Simulation summary

h-BN [P6_3/mmc], +2% uniaxial strain along [11-20] | LDA | CBM effective mass 0.52 mₑ
ordered Hf0.25Zr0.75O2 [P2] | GGA-PBE | CBM effective mass 1.43 mₑ
Ga2Al3P3As2 [R3m], -1.5% biaxial strain in the (0001) plane | PBEsol+D3 | CBM effective mass 0.34 mₑ
LuGa3O6 [Cm] | GGA-PBEsol (remark: doubtful: it relaxed to a cell whose proportions differ from the given one's by over 8%) | CBM effective mass 0.28 mₑ
Ba2TiSnO6 [P4/mmm] | LAK (remark: doubtful) | CBM effective mass 0.75 mₑ
PbGeCl2I2 [R-3m] | optB88-vdW | CBM effective mass 0.61 mₑ
8H-SiC [P63mc], +0.8% biaxial strain in the (0001) plane | GFN1-xTB (tight binding) | CBM effective mass 0.55 mₑ [experiment: unstrained SiC (phase not stated): electron mass = 0.6 m_e]
SnGe3Se3Te [Pm], +1.5% uniaxial strain along [010] | LDA | CBM effective mass 0.23 mₑ